crystal & space group & system & method & remark & result & lab value \\
\hline
BaBiO3 & Pm-3m & at 1.5 GPa & DFT (PBEsol) & - & lattice parameter a 4.345 angstrom; ρ 7.981 g cm⁻³; volume change -1.293 % & BaBiO3 (orthorhombic) at ambient pressure: density = 7.88 g/cm³ \\
TiRuRhAl & F-43m & biaxial ε_∥ = +2.4%, (110) plane & MS0 & doubtful: so small a gap may close between the k-points & calculated energy gap 0.03 eV & - \\
Ag4AuSnSb2 & P-4m2 & - & DFT (PBEsol) & - & ΔH_f 0.04 eV per atom & - \\
Ba2RuZnO6 & Fm-3m & - & r2SCAN meta-GGA & not the ground state & electronic density of states near the Fermi level (within about 0.2 eV) 0.503 states/eV per atom; spin polarisation in the vicinity of the Fermi level 100 %; modulus of rigidity (Hill average) 61.51 GPa; Young's modulus (Voigt–Reuss–Hill average) 161.1 GPa; highest spin magnetic moment among all atomic sites 1.189 μ_B; VRH Poisson's ratio 0.309 & - \\
TiV2TaC4 & P2/m & - & r2SCAN meta-GGA & - & cell volume per atom 9.8 Å³ per atom & - \\
H3GaNF3 & Aem2 & +2.25% biaxial strain in (010), no Poisson relaxation & WC & - & m_e* 0.56 m0 & - \\
Ca2IrGaO6 & C2/m & +0.75% biaxial strain in the (010) plane & DFT (PBEsol) & - & cell volume per atom 11.3 Å³ per atom & - \\
Ag2CdSnSe4 & Aem2 & - & DFT-LDA & doubtful: it includes the strain energy of another functional's geometry & ΔH_f -0.18 eV per atom & Ag2CdSnSe4 (orthorhombic, Cmc21): formation enthalpy = -300.8 kJ/mol (298 K, EMF) \\
CeNF & R-3m & constrained to the ThNF lattice & HSE06 hybrid DFT & - & single-crystal elastic constant C13 20.72 GPa; single-crystal elastic constant C33 7.14 GPa; single-crystal elastic constant C44 53.82 GPa; VRH Poisson's ratio 0.114; longitudinal acoustic velocity (polycrystalline average) 2.936 km s⁻¹; polycrystalline transverse sound velocity 1.938 km s⁻¹ & - \\
Fe4Pt3Ni2 & C2/m & constrained to the Fe4Pt3Pd2 lattice & DFT (PBEsol) & - & net magnetization 1.56 μB per atom & - \\
In3Ga3N2As4 & P3m1 & - & PET-MAD-S 1.6 (machine-learned potential) & - & lowest q = 0 optical phonon frequency ν_opt (minus sign if imaginary) 32.29 cm⁻¹ & - \\
CaIr2In9 & P6/mmm & constrained to the BaIr2In9 lattice & r2SCAN meta-GGA & - & average nearest-neighbor distance 2.861 angstrom; mean distance between the calcium site and the 20 closest atoms 4.075 angstrom & - \\
Cu4AgSn & C2 & - & r2SCAN meta-GGA & - & ΔH_f 0.09 eV per atom & - \\
V3As2 & P4/m & -3% biaxial strain in the (110) plane & DFT (PBEsol) & doubtful & energy relative to the unstrained structure 25.21 meV per atom & - \\
TlLi2BiCl6 & R-3 & - & DFT (PBEsol) & - & calculated minimum direct band gap 3.171 eV & - \\
β-Zn2V2O7 & C2/m & +5.4% shear strain between [010] and [100] & GLLB-SC & doubtful: the cells may differ in a second way, such as a distortion that only some of them made, so their differences needn't come from the stated change & m_e* 2.34 m0 & - \\
MgPd5Sn & P4/mmm & - & r2SCAN meta-GGA & - & lattice parameter a 3.996 angstrom; lattice parameter c 7.406 angstrom; ρ 9.481 g cm⁻³; average nearest-neighbor distance 2.697 angstrom & - \\
TaW4MoAs6 & P3m1 & +1.6% strain applied along the [0001] axis & r2SCAN meta-GGA & - & average transverse strain -0.938 % & - \\
Fe5Ge & P-3m1 & biaxial ε_∥ = +0.5%, (11-20) plane & DFT (PBEsol) & - & net magnetization 1.66 μB per atom & - \\
MnFe14Si & Cmmm & +1.5% strain applied along the [100] axis & r2SCAN meta-GGA & - & electronic density of states near the Fermi level (within about 0.4 eV) 0.686 states/eV per atom; spin polarisation in the vicinity of the Fermi level -8.07 %; highest spin magnetic moment among all atomic sites 2.558 μ_B & - \\
Ag4Sn3Se8 & R-3m & biaxial ε_∥ = -1.6%, (11-20) plane & DFT (PBEsol) & - & cell volume per atom 23.9 Å³ per atom & - \\
Hg2Cd3Se3Te2 & R3m & - & PET-OMat-S (machine-learned potential) & without LO-TO splitting & top zone-centre optical mode 171 cm⁻¹ & - \\
Zr3PdNi3Bi4 & Pm & - & PET-OMat-S (machine-learned potential) & - & modulus of rigidity (Hill average) 30.80 GPa; Young's modulus (Voigt–Reuss–Hill average) 79.79 GPa; VRH Poisson's ratio 0.295; longitudinal acoustic velocity (polycrystalline average) 3.291 km s⁻¹; polycrystalline transverse sound velocity 1.774 km s⁻¹; Debye temperature from elastic constants 212.1 K & - \\
AgSn & Pm-3m & - & r2SCAN meta-GGA & - & lattice parameter a 3.535 angstrom; ρ 8.518 g cm⁻³; average nearest-neighbor distance 3.061 angstrom; shortest interatomic distance involving Sn 3.061 angstrom & - \\
InGaS2 & P3m1 & on the lattice of InGaSe2 & PBEsol+D3(BJ) & - & calculated minimum direct band gap 0.620 eV & - \\
MgMoN2 & P63/mmc & biaxial ε_∥ = +3%, (0001) plane & GW (G₀W₀@PBEsol) & - & calculated minimum direct band gap 1.946 eV & - \\
cubic Mn3Ga & Fm-3m & biaxial ε_∥ = +3%, (111) plane & DFT-LDA & - & energy relative to the unstrained structure 24.36 meV per atom; mean in-plane stress (negative in compression) 11.41 GPa & - \\
SrPd2AsP3 & Imm2 & biaxial ε_∥ = -0.8%, (010) plane & r2SCAN meta-GGA & - & cell volume per atom 20.1 Å³ per atom & - \\
TiCu3 & Pm-3m & - & DFT (PBEsol) & - & bulk modulus 146 GPa & - \\
BaSbTe2F & P4/mmm & - & PET-MAD-S 1.6 (machine-learned potential) & without LO-TO splitting & top zone-centre optical mode 144 cm⁻¹ & - \\
Cd3ZnS2Te2 & P3m1 & - & Stillinger-Weber (force field) & - & bulk modulus 54 GPa & - \\
WNi7 & P-6m2 & - & HSE06 hybrid DFT & - & calculated energy gap 0.00 eV & - \\